{"formula": "pristine Cu(111)", "case": "Cl atom (in Cl2OP; bonded to P) of reacted POCl3 (split into Cl2OP (on Cu) and Cl (on Cu)), surface coverage 1.14 nm⁻²", "xc": "PBEsol ΔSCF on r2SCAN+rVV10 geometries", "remark": "its lab check passed, but had no case like this; other products may be lower", "Cl 2p3/2 core-electron binding energy (CEBE) from E_F on a scale anchored to one measured line [eV]": 198.99}
{"formula": "β-Si3N4(0001) with 6.0 NH2 and 6.0 NH per nm²", "case": "Cl atom (bonded to Al; accepting an H bond from N; one of 2 alike) of intact adsorbed AlMeCl2, coverage 0.67 per nm²", "xc": "r2SCAN ΔSCF on r2SCAN+rVV10 geometries", "remark": "its lab check passed, but had no case like this", "Cl 2p3/2 XPS peak position on a binding-energy scale zeroed at the adsorbate-free surface's vacuum level and calibrated with one measured line [eV]": 202.92}
{"formula": "Si-terminated bare CoSi2(111) surface (outermost trilayer Si-Co-Si)", "case": "Cl atom (in Cl2W; bonded to W) of reacted WCl5 (split into Cl2W (on Co and Si), 2 × Cl (on Si) and Cl (on Co and Si)), surface coverage 0.91 nm⁻²", "xc": "r2SCAN ΔSCF on r2SCAN+rVV10 geometries", "remark": "its lab check passed, but had no case like this; other products may be lower", "Cl 2p3/2 core-electron binding energy (CEBE) from E_F on a scale anchored to one measured line [eV]": 197.95}
{"formula": "H/Ru(0001) (1 ML, fcc hollow)", "case": "Cl atom (bonded to Al; one of 3 alike) of intact adsorbed AlCl3, surface coverage 0.99 nm⁻²", "xc": "r2SCAN ΔSCF on r2SCAN+rVV10 geometries", "remark": "its lab check passed, but had no case like this", "Cl 2p3/2 core-electron binding energy (CEBE) from E_F on a scale anchored to one measured line [eV]": 197.88}